First-principles data

DFT-PBEsol gives the (11-20) surface of HgIn4P4S (space group R3m) (4.2 Å film) a conduction band minimum below the vacuum level of 3.7 eV.

DFT-HSE06 gives the (001) surface of V2Se3 (space group P-1) (7.8 Å film) (remark: not the ground state; doubtful: this k-mesh is coarse for a metal) a conduction band minimum below the vacuum level of 4.8 eV.

HISS gives a (101)-oriented surface of zirconium titanium oxide (Zr$_{2}$TiO$_{6}$) (space group P4$_{2}$/mnm) (thickness t = 8.5 Å) a conduction band minimum below the vacuum level of 3.2 eV.

DFT-PBEsol gives the (11-20) surface of delafossite ScAgO2 (space group R-3m) (9.6 Å film) a conduction band minimum below the vacuum level of 2.6 eV.